Formula	Symmetry	System	Theory	Remark	Result
tetragonal Sr2Ca2AsBiO	#107	+3% biaxial strain parallel to (110), zero out-of-plane strain	DFT-HSE06	doubtful	extinction coefficient at 589 nm 0.190
tetragonal titanium tantalum vanadium nitride Ti2TaVN2	#99	-	DFT-PBEsol	doubtful: two programs disagree under PBEsol	extinction coefficient at 589 nm 3.137; extinction coefficient at 193 nm 2.237
orthorhombic intermetallic V2In	#63	-	DFT-PBEsol	doubtful: two programs disagree under PBEsol	extinction coefficient at 589 nm 3.587
monoclinic SnCdSSe	#10	(001) plane strained biaxially by -1.6%	DFT-r2SCAN	doubtful	extinction coefficient at 589 nm 2.372
rhombohedral hafnium titanium iron antimonide HfTiFe3Sb2	#160	-	DFT-PBEsol	doubtful: two programs disagree under PBEsol	extinction coefficient at 589 nm 2.621
monoclinic In3Ga5As7Sb	#6	-	LAK	doubtful	extinction coefficient at 589 nm 0.521
orthorhombic copper cadmium gallium selenide CuCd2GaSe4	#31	-	DFT-HSE06	doubtful	extinction coefficient at 589 nm 0.335
Nb4W5Ta	P4/mmm	-	v2-sregTM	doubtful	extinction coefficient at 589 nm 3.190
InGa3AsSb3	Amm2	on the lattice of InAl3AsSb3	DFT-r2SCAN	doubtful	extinction coefficient at 589 nm 1.489
hexagonal vanadium nickel germanide VNiGe	#187	applied [0001]–[1-100] shear of +4.5%	DFT-PBEsol	doubtful: two programs disagree under PBEsol	extinction coefficient at 589 nm 2.595
cubic elemental chromium (Cr)	#229	+1% biaxial strain parallel to (001), zero out-of-plane strain	DFT-PBEsol	doubtful: two programs disagree under PBEsol	extinction coefficient at 589 nm 4.162; extinction coefficient at 193 nm 1.606
orthorhombic silver tin thallium sulfide AgSnTlS3	#63	(001) plane strained biaxially by +1.6%	DFT-PBEsol	doubtful	extinction coefficient at 589 nm 1.553
orthorhombic Na2CdGeS4	#31	-	DFT-r2SCAN	doubtful	extinction coefficient at 589 nm 0.000
W3MoO12	I4mm	+2.4% uniaxial strain along [100]	PBE0	doubtful	extinction coefficient at 589 nm 0.001
Pb4SSe2Te	Cccm	-	mBJ	doubtful	extinction coefficient at 589 nm 1.197
Ge2Sn2STe3	P4mm	-	DFT-r2SCAN	doubtful	extinction coefficient at 589 nm 4.426
trigonal Hg2ZnSeTe2	#156	at p = 2 GPa	TASK	doubtful	extinction coefficient at 589 nm 0.630
tetragonal In3GaAs3Bi	#123	-	DFT (LDA)	doubtful	extinction coefficient at 589 nm 5.689
Pb3MgS4	Cmmm	-	DFT-HSE06	doubtful: two programs disagree under PBEsol	extinction coefficient at 589 nm 0.232
monoclinic lithium cadmium nitride Li4CdN2	#12	(0001) plane strained biaxially by +2.4%	DFT-r2SCAN	doubtful	extinction coefficient at 589 nm 0.233
Mo2C	Pnma	-	DFT-PBEsol	doubtful	extinction coefficient at 589 nm 2.994; extinction coefficient at 193 nm 2.290
Au2Cu	Fmmm	I4/mmm order	DFT-r2SCAN	-	extinction coefficient at 589 nm 3.024; extinction coefficient at 193 nm 1.513
rhombohedral calcium rhenium fluoride CaReF6	#148	under uniaxial strain of -1.6% in the [0001] direction	B1WC	-	extinction coefficient at 589 nm 0.000
Mg3HgAg2	P4/mmm	-	DFT-r2SCAN	doubtful	extinction coefficient at 589 nm 5.189